Calculated properties

According to r2SCAN meta-GGA, LaSi2 (lanthanum disilicide) (No. 213) (on the lattice of SrSi2) has an average nearest-neighbor distance ⟨dNN⟩ of 2.682 Å and a ⟨d⟩ from the La site to its 8 NNs of 3.288 Å.
At the DFT (PBE) level, cubic perovskite barium zirconium oxide (on the lattice of PbZrO3) shows an average nearest-neighbor distance ⟨dNN⟩ of 2.268 Å and a ⟨d⟩ from the Ba site to its 12 NNs of 2.963 Å.
At the DFT (PBE) level, Zr3GeO8 (No. 121) (+1.6% biaxial strain in the (001) plane, other dimensions held) shows an average nearest-neighbor distance ⟨dNN⟩ of 1.977 Å, a smallest first-neighbour distance of zirconium of 2.078 Å and a d_max from Zr to its first coordination shell of 2.268 Å.
According to DFT (PBEsol), MoCr2O9 (No. 65) (on the lattice of W2MoO9) has an average nearest-neighbor distance ⟨dNN⟩ of 1.868 Å and a ⟨d⟩ from the Cr site to its 6 NNs of 1.876 Å.